Simulation summary

With rev-vdW-DF2, we obtain for Ru(acac)2(CO)2 adsorbed on Ru(10-15) precovered with 10.6 B per nm² (1.69 nm² cell, acac: acetylacetonate) (remark: the surface itself rearranges; the search may have missed a lower arrangement of the layer) a shortest C–Ru bond length between adsorbate and surface of 2.20 angstrom, a shortest O–Ru bond length between adsorbate and surface of 2.17 angstrom, a longest intra-adsorbate C-C bond length of 1.51 angstrom, a maximum Ru–O bond distance in the adsorbate of 2.14 angstrom, a maximum C–O bond distance in the adsorbate of 1.39 angstrom and a maximum Ru–C bond distance in the adsorbate of 1.87 angstrom.